According to r²SCAN, a Cr2W(211) slab (No. 227) (nonmagnetic calculation) has a surface energy of 3.62 J/m².

At the r2SCAN+rVV10 level, a lanthanum hafnate pyrochlore(111) slab shows a surface energy of 1.38 J/m².

At the r²SCAN level, S4Te2Zr3 (No. 156) shows a mean atomic volume of 26.8 Å³ per atom.

At the r2SCAN+rVV10 level, HgZr3 (No. 223) shows a ρ of 9.15 g/cm³, an energy above the convex hull of competing phases of -76 meV atom⁻¹, an E_coh of 4.91 eV per atom and a DOS at the Fermi level of 0.71 per eV per atom.

At the r2SCAN+U+rVV10 level, manganese chromite (No. 227) shows a formation energy of -2.34 eV per atom.

According to r²SCAN, CHfNb3 (No. 62) has a shear modulus G of 87 GPa and an E-modulus of 226 GPa.

According to r2SCAN+rVV10, Ho3Te2Se2 (C2/m) has a shear modulus G of 33 GPa and an E-modulus of 82 GPa.

According to r2SCAN+rVV10, TlBiSe2 (R-3m) has a net magnetic moment μ of 0.00 Bohr magnetons per atom.

At the r2SCAN+rVV10 level, Mo2S3Se (No. 11) shows a ρ of 5.41 g/cm³, an energy above the convex hull of competing phases of 3 meV atom⁻¹ and an E_coh of 4.92 eV per atom.

According to r2SCAN+rVV10, InPSr (No. 129) has a net magnetic moment μ of 0.00 Bohr magnetons per atom.

According to r²SCAN, H3La2Sb (No. 164) has a mean atomic volume of 18.6 Å³ per atom.

According to r2SCAN+rVV10, LaSbTe (P4/nmm) has a mean atomic volume of 31.1 Å³ per atom.

At the r²SCAN level, PaRh2Y (No. 11) shows a B0 of 115 GPa.

At the r²SCAN level, a C2Hf2Ta(131) slab (No. 15) shows a surface energy of 2.13 J/m².

According to r2SCAN+rVV10, a B2BaSe6(001) slab (No. 64) has a VBM depth below vacuum of 5.81 eV.

According to HSE06, In2Se2S (R3m) has a calculated VBM–CBM gap of 1.58 eV.

According to HSE06, Cu2MgS2Se2Si (No. 5) has a formation energy of -0.77 eV per atom.

At the r²SCAN level, AgAsIn2Se2 (No. 119) shows a formation energy of -0.48 eV per atom.

At the r²SCAN level, a dilute Zn solute in Hf3Si2 (P4/mbm) shows a ΔH_sol(Zn) of 0.26 eV, a Zn solution enthalpy at saturation of 0.44 eV, a volume change per Zn solute atom of 2.1 Å³ and a solute–vacancy binding energy of zinc of -0.18 eV.

At the the study of doping limits (r2SCAN, against HSE06's band edges) level, MgTe4Zn3 (No. 121) shows an n-type doping limit below the conduction band minimum of 0.33 eV, a VBM-referenced Fermi energy at the hole-doping limit of -0.27 eV and a lesser of the p-type doping limit above EV and the n-type doping limit below EC of -0.27 eV.

At the r²SCAN level, a neutral In monovacancy in InNSc2 (No. 194) shows a vacancy-induced change in total magnetic moment of 1.21 Bohr magnetons.

According to r²SCAN, a CoPaZr(101) slab (No. 127) (nonmagnetic calculation) has a WF of 3.58 eV.

At the r2SCAN+rVV10 level, Sc5HfN4 (C2/m) shows an elongation of the Wulff polyhedron of 1.03, an equilibrium morphology flatness of 1.09, a fractional area of the dominant set of symmetry-equivalent faces on the Wulff polyhedron of 56 %, an area-averaged γ of the equilibrium crystal shape (ECS) of 1.548 J/m², a formation energy E_f of 5 nm NPs of -1.575 eV per atom and a Wulff shape sphericity Ψ of 0.83.

According to G0W0@r2SCAN, AlO6Sb3 (No. 36) has a calculated G0W0 band gap of 4.69 eV.